First-principles data

* (100) LaLuS₃ surface (P2₁/m), 20.6 Å thick film: PBE average distance from each atom to its closest neighbor 2.708 Å, film thickness (nucleus to nucleus) 20.20 Å, minimum interatomic distance 2.525 Å